Calculated properties

When Cu3SbTe4 (space group #25) (atomic ordering with Aem2 symmetry) is calculated with PBEsol, the N(E) within ~0.4 eV of EF is 0.475 states/eV per atom and the total-energy difference E − E(ordered I-42m) is 38.52 meV per atom.
We ran r²SCAN on MgCdZn4Te6 (space group #156) and found that its volume is 30 A^3/atom.